Calculated properties

Cd2PdI6 in F222, no. 22 / PBE / theoretical energy band gap 1.31 eV
Lu3H2O3F in P3m1, no. 156 / HSE06 / theoretical energy band gap 5.43 eV
MnTi3N4 in Pm-3m, no. 221 / r2SCAN / theoretical energy band gap 0.00 eV
Ba2BiInTe5 in Cmc2_1, no. 36 / HSE06 / theoretical energy band gap 1.38 eV
ZnSc2O4 in Fd-3m, no. 227 / r2SCAN / theoretical energy band gap 3.66 eV
BeGaBS4 in I-4, no. 82 / HSEsol / theoretical energy band gap 3.20 eV
CoVO(AsO4) in C2/c / r²SCAN+U / theoretical energy band gap 1.16 eV
K2AgPdCl6 in P4/mnc / HSEsol / theoretical energy band gap 0.00 eV